Relaxed structures from a DFT study of the etch step (*O)SiF3 + CF3(g) → *OCF3 + SiF3(g) (CF3• breaking the last Si-O back bond, from the O side; once the site has reacted with 2 HF) on amorphous SiO2 with 4.1 F per nm²

They can include metastable forms and reference structures, such as a clean host or a free molecule. Learned potentials proposed many of the starting structures, and made any amorphous part.

A slab (F8H8O54Si29), relaxed in r2SCAN+rVV10 with the first 34 atoms held:
99
Lattice="12.0481 0 0 -0.1842 12.0409 0 0 0 27.5" pbc="T T F"
H 6.495 8.504 6
H 1.397 2.37 6.221
H 5.891 4.253 6.189
H 11.44 11.547 6.235
O 0.269 11.591 6.618
O 0.771 2.226 6.933
O 8.161 3.645 7.092
H 10.633 4.226 7.212
Si 6.606 3.958 7.436
Si 6.571 8.685 7.449
Si 0.771 0.764 7.654
O 7.192 10.182 7.743
H 2.94 4.14 7.884
Si 9.444 3.98 8.027
O 5.941 2.668 8.148
O 7.549 7.546 8.092
O 5.076 8.57 8.086
O 2.237 0.405 8.21
O 6.488 5.182 8.481
O 9.145 0.083 8.704
O 11.695 0.874 8.784
O 9.067 5.368 8.81
O 3.884 10.753 8.875
O 9.703 2.679 8.951
Si 7.654 6.183 8.968
Si 7.948 10.878 9
Si 3.326 0.06 9.347
Si 10.2 1.178 9.301
Si 4.285 9.267 9.312
O 8.806 9.659 9.647
O 2.968 8.441 9.835
O 6.863 11.426 10.101
O 5.329 9.28 10.562
O 2.308 11.819 10.685
Si 2.94 4.274 9.352
O 2.98 5.87 9.502
Si 5.336 2.517 9.637
O 4.483 1.146 9.657
O 4.306 3.697 10.006
O 1.701 3.593 10.178
O 7.348 6.482 10.524
O 6.59 2.67 10.645
Si 2.872 7.026 10.597
O 10.257 1.044 10.904
Si 9.274 9.531 11.198
O 1.461 6.796 11.362
O 10.829 9.886 11.378
O 4.17 7.05 11.578
Si 1.266 3.258 11.718
Si 7.155 11.546 11.709
O 11.702 3.083 11.784
O 9.006 8.053 11.774
O 9.034 3.151 11.876
Si 4.998 8.415 11.931
Si 10.365 2.207 12.034
Si 7.523 2.558 11.959
Si 7.695 7.126 11.957
Si 2.043 0.281 12.143
O 8.4 10.585 12.052
O 7.741 0.985 12.175
O 2.008 1.902 12.223
O 0.347 11.797 12.308
O 6.438 7.986 12.527
O 1.685 4.523 12.665
Si 11.651 10.415 12.66
Si 1.236 6.078 12.8
O 5.973 11.163 12.75
O 4.039 9.255 12.917
O 8.049 5.973 13.023
O 0.631 9.236 13.052
O 6.776 3.261 13.204
O 2.767 11.599 13.265
O 11.749 6.13 13.359
O 10.4 1.489 13.476
F 4.488 2.088 13.606
F 4.616 4.614 13.576
O 2.032 7.056 13.844
O 10.666 10.842 13.881
Si 5.388 3.315 13.995
Si 3.436 10.311 13.989
Si 1.301 8.448 14.311
Si 6.067 11.291 14.385
Si 10.626 0.283 14.514
Si 8.556 5.727 14.52
F 9.112 4.262 14.65
O 6.648 0.709 14.922
Si 11.335 6.59 14.872
O 9.734 6.75 14.939
O 2.376 9.487 14.918
F 7.154 10.249 14.891
O 4.622 10.851 14.936
H 7.586 0.836 15.146
O 0.066 7.965 15.263
F 11.914 0.637 15.351
O 9.32 0.221 15.479
F 5.609 3.374 15.536
F 7.356 5.885 15.511
H 8.897 11.384 15.796
F 11.773 5.468 15.884

A slab (CF11H8O54Si29, net moment 1 μB), relaxed in r2SCAN+rVV10 with the first 34 atoms held:
103
Lattice="12.0481 0 0 -0.1842 12.0409 0 0 0 27.5" pbc="T T F"
H 6.495 8.504 6
H 1.397 2.37 6.221
H 5.891 4.253 6.189
H 11.44 11.547 6.235
O 0.269 11.591 6.618
O 0.771 2.226 6.933
O 8.161 3.645 7.092
H 10.633 4.226 7.212
Si 6.606 3.958 7.436
Si 6.571 8.685 7.449
Si 0.771 0.764 7.654
O 7.192 10.182 7.743
H 2.94 4.14 7.884
Si 9.444 3.98 8.027
O 5.941 2.668 8.148
O 7.549 7.546 8.092
O 5.076 8.57 8.086
O 2.237 0.405 8.21
O 6.488 5.182 8.481
O 9.145 0.083 8.704
O 11.695 0.874 8.784
O 9.067 5.368 8.81
O 3.884 10.753 8.875
O 9.703 2.679 8.951
Si 7.654 6.183 8.968
Si 7.948 10.878 9
Si 3.326 0.06 9.347
Si 10.2 1.178 9.301
Si 4.285 9.267 9.312
O 8.806 9.659 9.647
O 2.968 8.441 9.835
O 6.863 11.426 10.101
O 5.329 9.28 10.562
O 2.308 11.819 10.685
Si 2.94 4.273 9.353
O 2.979 5.869 9.502
Si 5.337 2.517 9.638
O 4.483 1.146 9.657
O 4.306 3.696 10.006
O 1.7 3.593 10.18
O 7.346 6.485 10.522
O 6.593 2.67 10.644
Si 2.872 7.026 10.597
O 10.256 1.044 10.905
Si 9.278 9.532 11.196
O 1.463 6.794 11.364
O 10.834 9.884 11.372
O 4.171 7.049 11.578
Si 1.267 3.256 11.721
Si 7.157 11.543 11.709
O 11.704 3.077 11.791
O 9.007 8.055 11.772
O 9.033 3.147 11.887
Si 4.998 8.415 11.931
Si 10.364 2.202 12.04
Si 7.519 2.557 11.963
Si 7.695 7.13 11.954
Si 2.046 0.281 12.144
O 8.407 10.589 12.051
O 7.737 0.983 12.177
O 2.014 1.902 12.224
O 0.351 11.796 12.309
O 6.439 7.99 12.526
O 1.688 4.521 12.667
Si 11.658 10.409 12.654
Si 1.237 6.076 12.803
O 5.976 11.155 12.751
O 4.036 9.253 12.916
O 8.05 5.978 13.018
O 0.64 9.23 13.045
O 6.765 3.255 13.204
O 2.772 11.6 13.266
O 11.75 6.128 13.361
O 10.401 1.479 13.479
F 4.472 2.12 13.707
F 4.651 4.641 13.689
O 2.035 7.053 13.846
O 10.673 10.83 13.877
Si 3.436 10.31 13.989
Si 5.416 3.323 14.058
Si 1.304 8.447 14.309
Si 6.069 11.281 14.387
Si 10.627 0.268 14.513
Si 8.539 5.761 14.525
F 9.067 4.287 14.679
O 6.653 0.698 14.924
Si 11.332 6.594 14.873
O 9.732 6.768 14.934
O 2.375 9.487 14.918
F 7.153 10.235 14.892
O 4.623 10.846 14.937
H 7.594 0.819 15.138
O 0.067 7.967 15.261
F 11.906 0.623 15.361
O 9.312 0.189 15.463
F 7.331 5.962 15.499
F 5.718 3.366 15.588
H 8.89 11.353 15.781
F 11.756 5.472 15.889
F 9.915 2.659 17.016
C 8.596 2.653 17.051
F 8.126 3.827 17.427
F 8.14 1.687 17.83

A slab (CF11H8O54Si29, net moment 1 μB), relaxed in r2SCAN+rVV10 with the first 34 atoms held:
103
Lattice="12.0481 0 0 -0.1842 12.0409 0 0 0 27.5" pbc="T T F"
H 6.495 8.504 6
H 1.397 2.37 6.221
H 5.891 4.253 6.189
H 11.44 11.547 6.235
O 0.269 11.591 6.618
O 0.771 2.226 6.933
O 8.161 3.645 7.092
H 10.633 4.226 7.212
Si 6.606 3.958 7.436
Si 6.571 8.685 7.449
Si 0.771 0.764 7.654
O 7.192 10.182 7.743
H 2.94 4.14 7.884
Si 9.444 3.98 8.027
O 5.941 2.668 8.148
O 7.549 7.546 8.092
O 5.076 8.57 8.086
O 2.237 0.405 8.21
O 6.488 5.182 8.481
O 9.145 0.083 8.704
O 11.695 0.874 8.784
O 9.067 5.368 8.81
O 3.884 10.753 8.875
O 9.703 2.679 8.951
Si 7.654 6.183 8.968
Si 7.948 10.878 9
Si 3.326 0.06 9.347
Si 10.2 1.178 9.301
Si 4.285 9.267 9.312
O 8.806 9.659 9.647
O 2.968 8.441 9.835
O 6.863 11.426 10.101
O 5.329 9.28 10.562
O 2.308 11.819 10.685
Si 2.939 4.273 9.353
O 2.979 5.869 9.503
Si 5.337 2.517 9.637
O 4.484 1.145 9.657
O 4.305 3.696 10.006
O 1.699 3.592 10.179
O 7.347 6.484 10.523
O 6.592 2.673 10.645
Si 2.872 7.026 10.597
O 10.255 1.043 10.904
Si 9.278 9.532 11.196
O 1.462 6.795 11.364
O 10.834 9.882 11.373
O 4.17 7.05 11.578
Si 1.265 3.255 11.72
Si 7.157 11.545 11.709
O 11.702 3.077 11.79
O 9.006 8.055 11.772
O 9.035 3.149 11.886
Si 4.998 8.416 11.931
Si 10.363 2.201 12.04
Si 7.521 2.558 11.961
Si 7.695 7.13 11.954
Si 2.044 0.28 12.144
O 8.405 10.588 12.051
O 7.739 0.985 12.174
O 2.01 1.901 12.224
O 0.348 11.795 12.307
O 6.439 7.988 12.526
O 1.684 4.521 12.665
Si 11.657 10.409 12.655
Si 1.236 6.076 12.802
O 5.977 11.161 12.753
O 4.039 9.255 12.917
O 8.05 5.977 13.02
O 0.639 9.23 13.046
O 6.769 3.258 13.204
O 2.768 11.598 13.266
O 11.749 6.129 13.361
O 10.396 1.476 13.478
F 4.488 2.07 13.614
F 4.601 4.598 13.584
O 2.035 7.053 13.845
O 10.672 10.829 13.877
Si 5.382 3.302 13.997
Si 3.437 10.311 13.99
Si 1.305 8.446 14.31
Si 6.07 11.289 14.389
Si 10.625 0.268 14.514
Si 8.541 5.757 14.525
F 9.057 4.28 14.685
O 6.652 0.706 14.928
Si 11.334 6.592 14.874
O 9.734 6.763 14.936
O 2.377 9.486 14.918
F 7.152 10.241 14.895
O 4.623 10.852 14.937
H 7.585 0.831 15.175
O 0.069 7.966 15.262
F 11.911 0.627 15.352
O 9.32 0.185 15.475
F 5.606 3.365 15.54
F 7.332 5.966 15.5
H 8.898 11.343 15.777
F 11.763 5.47 15.888
F 8.355 2.455 17.054
C 7.949 3.662 17.414
F 8.983 4.46 17.637
F 7.158 3.604 18.465

A slab (CF11H8O54Si29, net moment 1 μB), relaxed in r2SCAN+rVV10 with the first 34 atoms held:
103
Lattice="12.0481 0 0 -0.1842 12.0409 0 0 0 27.5" pbc="T T F"
H 6.495 8.504 6
H 1.397 2.37 6.221
H 5.891 4.253 6.189
H 11.44 11.547 6.235
O 0.269 11.591 6.618
O 0.771 2.226 6.933
O 8.161 3.645 7.092
H 10.633 4.226 7.212
Si 6.606 3.958 7.436
Si 6.571 8.685 7.449
Si 0.771 0.764 7.654
O 7.192 10.182 7.743
H 2.94 4.14 7.884
Si 9.444 3.98 8.027
O 5.941 2.668 8.148
O 7.549 7.546 8.092
O 5.076 8.57 8.086
O 2.237 0.405 8.21
O 6.488 5.182 8.481
O 9.145 0.083 8.704
O 11.695 0.874 8.784
O 9.067 5.368 8.81
O 3.884 10.753 8.875
O 9.703 2.679 8.951
Si 7.654 6.183 8.968
Si 7.948 10.878 9
Si 3.326 0.06 9.347
Si 10.2 1.178 9.301
Si 4.285 9.267 9.312
O 8.806 9.659 9.647
O 2.968 8.441 9.835
O 6.863 11.426 10.101
O 5.329 9.28 10.562
O 2.308 11.819 10.685
Si 2.943 4.275 9.351
O 2.972 5.87 9.502
Si 5.337 2.518 9.638
O 4.481 1.149 9.658
O 4.311 3.702 10.004
O 1.708 3.587 10.176
O 7.348 6.477 10.524
O 6.589 2.675 10.649
Si 2.866 7.027 10.597
O 10.257 1.047 10.905
Si 9.27 9.531 11.2
O 1.453 6.803 11.361
O 10.819 9.895 11.4
O 4.164 7.047 11.579
Si 1.273 3.26 11.717
Si 7.149 11.539 11.71
O 11.708 3.09 11.771
O 9.004 8.05 11.77
O 9.032 3.153 11.879
Si 4.994 8.413 11.93
Si 10.37 2.217 12.027
Si 7.523 2.551 11.96
Si 7.693 7.124 11.956
Si 2.045 0.28 12.145
O 8.396 10.583 12.054
O 7.737 0.979 12.17
O 2.018 1.906 12.23
O 0.345 11.805 12.309
O 6.432 7.975 12.522
O 1.686 4.53 12.66
Si 11.631 10.437 12.682
O 5.969 11.141 12.743
Si 1.231 6.084 12.8
O 4.033 9.249 12.918
O 8.05 5.973 13.025
O 0.598 9.251 13.09
O 6.773 3.24 13.215
O 2.76 11.591 13.268
O 11.748 6.128 13.368
O 10.421 1.512 13.473
F 4.604 1.889 13.703
F 4.538 4.422 13.73
O 2.028 7.067 13.838
O 10.652 10.9 13.901
Si 3.439 10.31 13.993
Si 5.425 3.176 14.069
Si 1.295 8.452 14.325
Si 6.115 11.147 14.384
Si 10.724 0.345 14.537
Si 8.55 5.738 14.524
F 9.086 4.264 14.671
F 7.079 9.962 14.785
Si 11.336 6.583 14.885
O 9.735 6.747 14.948
O 2.377 9.487 14.925
O 4.631 10.844 14.935
O 6.864 0.486 14.974
H 7.804 0.488 15.235
F 0.039 0.704 15.252
O 0.076 7.948 15.288
F 7.345 5.904 15.514
F 5.721 3.21 15.601
O 9.541 0.31 15.653
F 11.762 5.448 15.889
H 9.626 0.911 16.399
F 8.379 2.361 17.369
C 7.989 3.635 17.445
F 9.019 4.417 17.707
F 7.035 3.774 18.332

A slab (CF11H8O54Si29, net moment 1 μB), relaxed in r2SCAN+rVV10 with the first 34 atoms held:
103
Lattice="12.0481 0 0 -0.1842 12.0409 0 0 0 27.5" pbc="T T F"
H 6.495 8.504 6
H 1.397 2.37 6.221
H 5.891 4.253 6.189
H 11.44 11.547 6.235
O 0.269 11.591 6.618
O 0.771 2.226 6.933
O 8.161 3.645 7.092
H 10.633 4.226 7.212
Si 6.606 3.958 7.436
Si 6.571 8.685 7.449
Si 0.771 0.764 7.654
O 7.192 10.182 7.743
H 2.94 4.14 7.884
Si 9.444 3.98 8.027
O 5.941 2.668 8.148
O 7.549 7.546 8.092
O 5.076 8.57 8.086
O 2.237 0.405 8.21
O 6.488 5.182 8.481
O 9.145 0.083 8.704
O 11.695 0.874 8.784
O 9.067 5.368 8.81
O 3.884 10.753 8.875
O 9.703 2.679 8.951
Si 7.654 6.183 8.968
Si 7.948 10.878 9
Si 3.326 0.06 9.347
Si 10.2 1.178 9.301
Si 4.285 9.267 9.312
O 8.806 9.659 9.647
O 2.968 8.441 9.835
O 6.863 11.426 10.101
O 5.329 9.28 10.562
O 2.308 11.819 10.685
Si 2.944 4.276 9.35
O 2.972 5.872 9.501
Si 5.336 2.519 9.637
O 4.48 1.149 9.657
O 4.311 3.704 10.003
O 1.71 3.588 10.175
O 7.349 6.476 10.525
Si 2.866 7.027 10.596
O 6.584 2.673 10.652
O 10.262 1.047 10.904
Si 9.267 9.53 11.202
O 1.453 6.803 11.36
O 10.815 9.899 11.405
O 4.163 7.047 11.579
Si 1.274 3.262 11.715
Si 7.148 11.54 11.71
O 11.709 3.098 11.765
O 9.004 8.048 11.771
O 9.034 3.153 11.858
Si 4.994 8.413 11.93
Si 10.373 2.223 12.02
Si 7.527 2.55 11.956
Si 7.693 7.122 11.958
Si 2.043 0.281 12.145
O 8.39 10.579 12.056
O 7.741 0.979 12.169
O 2.016 1.906 12.229
O 0.344 11.806 12.311
O 6.431 7.974 12.522
O 1.691 4.531 12.659
Si 11.625 10.442 12.687
O 5.966 11.145 12.742
Si 1.234 6.085 12.799
O 4.034 9.249 12.919
O 8.048 5.971 13.027
O 0.59 9.254 13.096
O 6.792 3.244 13.218
O 2.76 11.593 13.268
O 11.751 6.126 13.369
O 10.423 1.523 13.468
F 4.606 1.913 13.675
F 4.563 4.448 13.722
O 2.027 7.07 13.838
O 10.647 10.911 13.906
Si 3.438 10.311 13.993
Si 5.435 3.191 14.059
Si 1.292 8.454 14.327
Si 6.114 11.145 14.382
Si 10.726 0.36 14.535
F 9.232 4.229 14.541
Si 8.601 5.671 14.494
F 7.073 9.956 14.78
Si 11.343 6.576 14.888
O 2.376 9.488 14.924
O 4.629 10.846 14.935
O 6.87 0.479 14.976
O 9.739 6.72 14.955
H 7.814 0.475 15.225
F 0.046 0.717 15.241
O 0.075 7.946 15.291
F 7.418 5.696 15.522
F 5.715 3.205 15.594
O 9.548 0.334 15.658
F 11.785 5.446 15.892
H 9.597 1.005 16.346
F 8.653 2.803 17.071
C 7.604 3.065 17.856
F 6.859 1.995 18.003
F 8.003 3.542 19.016

A slab (CF8H8O54Si28), relaxed in r2SCAN+rVV10 with the first 34 atoms held:
99
Lattice="12.0481 0 0 -0.1842 12.0409 0 0 0 27.5" pbc="T T F"
H 6.495 8.504 6
H 1.397 2.37 6.221
H 5.891 4.253 6.189
H 11.44 11.547 6.235
O 0.269 11.591 6.618
O 0.771 2.226 6.933
O 8.161 3.645 7.092
H 10.633 4.226 7.212
Si 6.606 3.958 7.436
Si 6.571 8.685 7.449
Si 0.771 0.764 7.654
O 7.192 10.182 7.743
H 2.94 4.14 7.884
Si 9.444 3.98 8.027
O 5.941 2.668 8.148
O 7.549 7.546 8.092
O 5.076 8.57 8.086
O 2.237 0.405 8.21
O 6.488 5.182 8.481
O 9.145 0.083 8.704
O 11.695 0.874 8.784
O 9.067 5.368 8.81
O 3.884 10.753 8.875
O 9.703 2.679 8.951
Si 7.654 6.183 8.968
Si 7.948 10.878 9
Si 3.326 0.06 9.347
Si 10.2 1.178 9.301
Si 4.285 9.267 9.312
O 8.806 9.659 9.647
O 2.968 8.441 9.835
O 6.863 11.426 10.101
O 5.329 9.28 10.562
O 2.308 11.819 10.685
Si 2.938 4.274 9.351
O 2.972 5.87 9.5
Si 5.333 2.519 9.635
O 4.485 1.145 9.659
O 4.306 3.7 9.993
O 1.704 3.588 10.183
O 7.352 6.483 10.524
O 6.598 2.687 10.633
Si 2.87 7.025 10.595
O 10.257 1.045 10.905
Si 9.277 9.533 11.197
O 1.46 6.795 11.363
O 10.832 9.888 11.373
O 4.168 7.047 11.576
Si 1.277 3.254 11.726
Si 7.152 11.54 11.711
O 11.713 3.075 11.795
O 9.003 8.058 11.777
Si 7.532 2.553 11.935
O 9.041 3.145 11.893
Si 4.996 8.413 11.929
Si 10.376 2.199 12.044
Si 7.695 7.126 11.96
O 8.409 10.594 12.05
Si 2.052 0.279 12.148
O 7.725 0.985 12.173
O 2.021 1.9 12.235
O 0.358 11.792 12.317
O 6.435 7.984 12.526
O 1.697 4.524 12.667
Si 11.656 10.409 12.657
Si 1.236 6.076 12.801
O 5.979 11.146 12.757
F 4.945 4.438 12.874
O 4.029 9.249 12.909
F 4.837 2.275 12.99
O 8.049 5.976 13.027
O 0.635 9.226 13.043
O 6.808 3.296 13.209
O 2.789 11.608 13.268
O 11.75 6.124 13.358
O 10.407 1.474 13.479
C 5.496 3.364 13.462
O 2.034 7.053 13.844
O 10.671 10.83 13.88
Si 3.439 10.306 13.988
Si 1.3 8.445 14.308
Si 6.073 11.275 14.394
Si 10.626 0.267 14.52
Si 8.551 5.721 14.525
F 9.113 4.258 14.649
F 5.277 3.45 14.763
O 6.627 0.691 14.94
Si 11.333 6.586 14.872
O 9.733 6.744 14.939
O 2.37 9.489 14.913
F 7.167 10.232 14.891
O 4.63 10.821 14.941
H 7.562 0.857 15.142
O 0.063 7.964 15.257
F 11.91 0.624 15.362
O 9.318 0.201 15.477
F 7.36 5.885 15.525
H 8.864 11.36 15.755
F 11.777 5.468 15.885

A slab (CF8H8O54Si28), relaxed in r2SCAN+rVV10 with the first 34 atoms held:
99
Lattice="12.0481 0 0 -0.1842 12.0409 0 0 0 27.5" pbc="T T F"
H 6.495 8.504 6
H 1.397 2.37 6.221
H 5.891 4.253 6.189
H 11.44 11.547 6.235
O 0.269 11.591 6.618
O 0.771 2.226 6.933
O 8.161 3.645 7.092
H 10.633 4.226 7.212
Si 6.606 3.958 7.436
Si 6.571 8.685 7.449
Si 0.771 0.764 7.654
O 7.192 10.182 7.743
H 2.94 4.14 7.884
Si 9.444 3.98 8.027
O 5.941 2.668 8.148
O 7.549 7.546 8.092
O 5.076 8.57 8.086
O 2.237 0.405 8.21
O 6.488 5.182 8.481
O 9.145 0.083 8.704
O 11.695 0.874 8.784
O 9.067 5.368 8.81
O 3.884 10.753 8.875
O 9.703 2.679 8.951
Si 7.654 6.183 8.968
Si 7.948 10.878 9
Si 3.326 0.06 9.347
Si 10.2 1.178 9.301
Si 4.285 9.267 9.312
O 8.806 9.659 9.647
O 2.968 8.441 9.835
O 6.863 11.426 10.101
O 5.329 9.28 10.562
O 2.308 11.819 10.685
Si 2.938 4.272 9.353
O 2.97 5.869 9.501
Si 5.333 2.52 9.633
O 4.485 1.146 9.659
O 4.309 3.702 10.002
O 1.706 3.584 10.182
O 7.349 6.478 10.524
O 6.605 2.694 10.624
Si 2.862 7.026 10.595
O 10.247 1.044 10.904
Si 9.278 9.531 11.199
O 1.449 6.798 11.356
O 10.827 9.896 11.388
O 4.161 7.043 11.578
Si 1.277 3.253 11.727
Si 7.152 11.533 11.709
O 11.715 3.066 11.791
O 9.003 8.053 11.771
Si 7.542 2.546 11.919
O 9.043 3.141 11.895
Si 4.993 8.408 11.926
Si 7.696 7.124 11.958
Si 2.048 0.28 12.148
Si 10.38 2.186 12.055
O 8.402 10.586 12.05
O 7.705 0.981 12.174
O 2.034 1.904 12.237
O 0.355 11.799 12.304
O 6.431 7.977 12.521
O 1.691 4.53 12.662
Si 11.633 10.435 12.681
Si 1.223 6.082 12.797
O 5.984 11.133 12.761
O 4.035 9.25 12.913
F 4.916 2.091 12.959
O 8.044 5.971 13.024
O 0.613 9.247 13.064
O 6.789 3.28 13.197
F 4.803 4.24 13.242
O 2.791 11.609 13.269
O 11.739 6.126 13.357
O 10.403 1.47 13.484
C 5.513 3.161 13.547
O 2.022 7.064 13.834
O 10.655 10.874 13.892
Si 3.429 10.302 13.989
Si 1.283 8.451 14.314
Si 6.113 11.106 14.393
Si 8.54 5.719 14.526
Si 10.704 0.312 14.583
F 9.081 4.249 14.651
F 7.115 9.968 14.796
F 5.417 2.966 14.878
Si 11.326 6.579 14.876
O 9.725 6.731 14.945
O 2.367 9.485 14.916
O 4.63 10.815 14.944
O 6.927 0.407 15.045
F 0.068 0.635 15.215
H 6.366 1.166 15.237
O 0.06 7.951 15.268
F 7.338 5.881 15.515
H 8.684 0.397 15.57
O 9.631 0.317 15.759
F 11.773 5.451 15.877

A slab (CF8H8O54Si28), relaxed in r2SCAN+rVV10 with the first 34 atoms held:
99
Lattice="12.0481 0 0 -0.1842 12.0409 0 0 0 27.5" pbc="T T F"
H 6.495 8.504 6
H 1.397 2.37 6.221
H 5.891 4.253 6.189
H 11.44 11.547 6.236
O 0.269 11.59 6.618
O 0.771 2.226 6.933
O 8.161 3.645 7.092
H 10.634 4.226 7.212
Si 6.606 3.958 7.436
Si 6.571 8.685 7.449
Si 0.771 0.764 7.654
O 7.192 10.182 7.744
H 2.94 4.14 7.884
Si 9.444 3.98 8.027
O 5.941 2.668 8.148
O 7.549 7.546 8.092
O 5.076 8.57 8.086
O 2.237 0.405 8.21
O 6.488 5.182 8.481
O 9.145 0.083 8.704
O 11.695 0.874 8.784
O 9.067 5.368 8.81
O 3.884 10.753 8.875
O 9.703 2.679 8.951
Si 7.654 6.183 8.968
Si 7.948 10.878 9
Si 3.326 0.06 9.346
Si 10.2 1.178 9.301
Si 4.285 9.267 9.312
O 8.806 9.659 9.647
O 2.968 8.441 9.835
O 6.863 11.426 10.101
O 5.329 9.28 10.562
O 2.308 11.819 10.685
Si 2.937 4.273 9.351
O 2.971 5.87 9.499
Si 5.333 2.519 9.635
O 4.485 1.145 9.659
O 4.305 3.699 9.993
O 1.703 3.588 10.183
O 7.354 6.483 10.524
O 6.597 2.688 10.634
Si 2.87 7.025 10.596
O 10.257 1.046 10.905
Si 9.278 9.533 11.196
O 1.461 6.795 11.363
O 10.834 9.889 11.373
O 4.17 7.046 11.575
Si 1.278 3.255 11.727
Si 7.152 11.539 11.71
O 11.713 3.075 11.798
O 9.005 8.058 11.776
Si 7.532 2.553 11.936
O 9.04 3.145 11.893
Si 4.997 8.412 11.929
Si 10.375 2.2 12.044
Si 7.697 7.126 11.96
O 8.41 10.595 12.048
Si 2.054 0.279 12.148
O 7.726 0.985 12.172
O 2.023 1.901 12.235
O 0.359 11.793 12.319
O 6.436 7.984 12.526
O 1.697 4.524 12.668
Si 11.656 10.41 12.658
Si 1.237 6.077 12.802
O 5.981 11.144 12.756
F 4.927 4.413 12.888
O 4.031 9.249 12.91
F 4.849 2.248 13
O 8.051 5.977 13.027
O 0.634 9.227 13.044
O 6.808 3.296 13.21
O 2.792 11.608 13.268
O 11.752 6.124 13.36
O 10.403 1.474 13.48
C 5.496 3.346 13.471
O 2.035 7.054 13.845
O 10.671 10.832 13.88
Si 3.442 10.307 13.989
Si 1.302 8.446 14.308
Si 6.082 11.263 14.395
Si 10.638 0.271 14.52
Si 8.552 5.724 14.526
F 9.111 4.26 14.653
F 5.283 3.426 14.773
O 6.65 0.673 14.946
Si 11.335 6.587 14.874
O 9.735 6.745 14.941
O 2.372 9.49 14.913
F 7.165 10.208 14.883
O 4.634 10.822 14.941
H 7.587 0.829 15.146
F 11.936 0.623 15.341
O 0.067 7.964 15.26
O 9.342 0.216 15.494
F 7.36 5.89 15.525
H 8.925 11.388 15.837
F 11.778 5.469 15.887

A slab (CF11H8O54Si29, net moment 1 μB), relaxed in r2SCAN+rVV10 with the first 34 atoms held:
103
Lattice="12.0481 0 0 -0.1842 12.0409 0 0 0 27.5" pbc="T T F"
H 6.495 8.504 6
H 1.397 2.37 6.221
H 5.891 4.253 6.189
H 11.44 11.547 6.235
O 0.269 11.591 6.618
O 0.771 2.226 6.933
O 8.161 3.645 7.092
H 10.633 4.226 7.212
Si 6.606 3.958 7.436
Si 6.571 8.685 7.449
Si 0.771 0.764 7.654
O 7.192 10.182 7.743
H 2.94 4.14 7.884
Si 9.444 3.98 8.027
O 5.941 2.668 8.148
O 7.549 7.546 8.092
O 5.076 8.57 8.086
O 2.237 0.405 8.21
O 6.488 5.182 8.481
O 9.145 0.083 8.704
O 11.695 0.874 8.784
O 9.067 5.368 8.81
O 3.884 10.753 8.875
O 9.703 2.679 8.951
Si 7.654 6.183 8.968
Si 7.948 10.878 9
Si 3.326 0.06 9.347
Si 10.2 1.178 9.301
Si 4.285 9.267 9.312
O 8.806 9.659 9.647
O 2.968 8.441 9.835
O 6.863 11.426 10.101
O 5.329 9.28 10.562
O 2.308 11.819 10.685
Si 2.944 4.276 9.352
O 2.986 5.872 9.502
Si 5.337 2.515 9.636
O 4.483 1.145 9.656
O 4.309 3.696 10.006
O 1.703 3.599 10.178
O 7.348 6.48 10.525
O 6.591 2.665 10.645
Si 2.872 7.027 10.597
O 10.261 1.043 10.904
Si 9.271 9.528 11.198
O 1.458 6.796 11.357
O 10.824 9.893 11.378
O 4.166 7.053 11.583
Si 1.268 3.263 11.717
Si 7.155 11.545 11.709
O 11.705 3.087 11.778
O 9.007 8.049 11.773
O 9.04 3.154 11.865
Si 4.997 8.417 11.933
Si 10.37 2.21 12.03
Si 7.532 2.555 11.952
Si 7.694 7.125 11.959
Si 2.042 0.285 12.142
O 8.391 10.576 12.055
O 7.755 0.982 12.17
O 2.009 1.907 12.221
O 0.345 11.805 12.307
O 6.438 7.986 12.527
O 1.681 4.528 12.667
Si 11.646 10.424 12.658
Si 1.229 6.083 12.797
O 5.969 11.176 12.752
O 4.04 9.26 12.918
O 8.045 5.975 13.029
O 0.624 9.243 13.051
O 6.792 3.253 13.203
O 2.767 11.605 13.264
F 4.601 4.584 13.404
O 11.743 6.135 13.357
O 10.404 1.499 13.475
F 4.502 2.062 13.557
O 2.023 7.067 13.838
Si 5.368 3.319 13.924
O 10.661 10.853 13.879
Si 3.435 10.317 13.988
Si 1.294 8.459 14.311
Si 6.063 11.303 14.387
Si 10.625 0.293 14.514
Si 8.562 5.716 14.52
F 9.13 4.255 14.634
O 6.64 0.721 14.929
Si 11.336 6.594 14.873
O 9.733 6.744 14.947
O 2.37 9.497 14.914
F 7.151 10.261 14.892
O 4.619 10.858 14.938
H 7.58 0.85 15.144
O 0.058 7.974 15.261
F 11.914 0.643 15.352
F 4.537 6.816 15.368
O 9.319 0.237 15.477
F 5.526 3.45 15.47
F 7.368 5.854 15.523
H 8.898 11.404 15.805
F 3.172 5.179 15.851
F 11.789 5.476 15.883
C 3.768 6.27 16.292
F 2.882 7.139 16.751
